DFT results

a-SiO2 (4.1 OH/nm²), butanoic acid adsorbed, 1.45 nm² of surface per supercell by r²SCAN+rVV10 (remark: one patch of a glass that a learned potential made; the slab has a lower form) → change in the cell's dipole moment on adsorption (positive if its positive end points outward) -0.16 e Å, zero-point correction to the adsorption energy 0.07 eV, harmonic entropy of adsorption (250 °C, 1 bar) -199 J/(mol K)